First-principles data

We ran PBEsol on HSE06 geometries on interstitial H (charge +1; 1.4 Å into the amorphous SiO2 from the interface; nearest its centre are H at 0.0 Å, O at 1.0 Å and O at 2.1 Å) in a stack of orthorhombic HfO2(100) on amorphous SiO2 (remark: atoms' shifts narrowly missed their lab check; one small model of the interface) and found that its initial-state O 1s binding-energy shift caused by the defect (one atom 1.0 Å from the defect's centre) is 2.52 eV, its initial-state O 1s binding-energy shift caused by the defect (one atom 2.1 Å from the defect's centre) is 0.76 eV, its initial-state Si 2p binding-energy shift caused by the defect (one atom 2.3 Å from the defect's centre) is 1.13 eV, its initial-state O 1s binding-energy shift caused by the defect (one atom 2.6 Å from the defect's centre) is 0.48 eV, its initial-state O 1s binding-energy shift caused by the defect (one atom 2.7 Å from the defect's centre) is 0.38 eV and its initial-state O 1s binding-energy shift caused by the defect (one atom 2.8 Å from the defect's centre) is 0.28 eV.
When a Si dangling bond (backed by three O) with B in place of the Si (charge 0; 4.1 Å into the amorphous SiO2 from the interface; nearest its centre are B at 0.0 Å, O at 1.4 Å and O at 1.4 Å) in a stack of SiO2 on the (110) surface of Si0.75Ge0.25 constrained in plane to the silicon lattice is calculated with PBEsol on HSE06 geometries (remark: atoms' shifts narrowly missed their lab check; one small model of the interface), the initial-state O 1s binding-energy shift caused by the defect (one atom 3.4 Å from the defect's centre) is 0.03 eV, the initial-state O 1s binding-energy shift caused by the defect (mean over 2 atoms 3.5 Å from the defect's centre) is 0.01 eV, the initial-state O 1s binding-energy shift caused by the defect (one atom 3.6 Å from the defect's centre) is -0.02 eV, the initial-state O 1s binding-energy shift caused by the defect (one atom 3.7 Å from the defect's centre) is 0.02 eV, the initial-state O 1s binding-energy shift caused by the defect (one atom 3.8 Å from the defect's centre) is 0.02 eV and the initial-state O 1s binding-energy shift caused by the defect (one atom 3.9 Å from the defect's centre) is 0.04 eV.